Calculations on an O atom (bonded to 1 In, 1 Ga and 1 Zn; 3.23 Å from the defect) at an O vacancy holding one H (charge -1; as H on metal; the missing O was bonded to 3 In and 1 Ga; nearest metals Ga at 2.0 Å, In at 2.2 Å, In at 2.3 Å, In at 2.7 Å and In at 3.0 Å) in amorphous InGaZnO4 of low density (5.53 g/cm³) with DFT-r2SCAN (remark: not checked against measurements; a learned potential made the glass; metals trap two of the electrons, and in HSE06 such forms are almost never as stable as charge +1; without the cell's charged background, about 0.2 eV higher per unit of positive charge; with the core hole its sign may differ) yield an O 1s XPS binding energy shift (initial-state approximation) referenced to the mean of all O sites in the defect-free film of -0.41 eV and a defect-induced initial-state shift in the O 1s binding energy of the same atom of 0.02 eV.